At the r2SCAN level, UFe2SiC (space group Cmcm) shows a density of 9.46 g/cm³, an energy above competing phases of 8 meV/atom, a cohesive energy of 5.71 eV/atom and a states at Fermi level of 0.70 per eV per atom.
According to r2SCAN+rVV10, AlAuTe₂ (space group No. 122) has a density of 6.73 g/cm³, an energy above competing phases of 46 meV/atom and a cohesive energy of 3.44 eV/atom.